Calculated properties

According to DFT (r2SCAN), LaRu2As2 (lanthanum ruthenium arsenide) (I4/mmm, #139) has a permittivity at 633 nm (ε1) of 8.5 and a permittivity at 633 nm (ε2) of 15. According to r2SCAN+rVV10, the Sr-Pt-Sn-Bi compound SrPt2SnBi (P21/m, #11) has a permittivity at 633 nm (ε1) of -5.9 and a permittivity at 633 nm (ε2) of 15. At the DFT (r2SCAN) level, the La-Sc-Cu compound LaScCu2 (P4/mmm, #123) shows a permittivity at 633 nm (ε1) of -2.3 and a permittivity at 633 nm (ε2) of 13. According to DFT (r2SCAN), NdPdSb (neodymium palladium antimonide) (P63/mmc, #194) has a permittivity at 633 nm (ε1) of 2.5 and a permittivity at 633 nm (ε2) of 20.